DFT results

r²SCAN+rVV10 gives Sn₄Au₄ScLu₃ in P4̄3m, No. 215 a bulk modulus of 101 GPa.

r²SCAN+D3(BJ) gives TiSSe in P3m1, No. 156 a density of states within about 0.2 eV of the Fermi level of 0.133 states/eV per atom.

DFT (PBE) predicts that a (112̄0)-oriented surface of gallium monoselenide in P6₃/mmc, No. 194 (t_film = 7.7 Å) has a surface energy of 0.05 J/m2.

DFT (PBEsol) predicts that In replacing Si in VTiSiGe in Pmm2, No. 25 (with 25% indium) has a density of states within about 0.4 eV of the Fermi level of 0.775 states/eV per atom.